| compound | space group | method | mean bond length at the Se site for 5-fold coordination [Å] |
|---|---|---|---|
| triclinic Pb6Te3SeBr4 | P1 | r²SCAN | 3.054 |
| triclinic Pb6TeSe3Br4 | P1 | r²SCAN | 3.030 |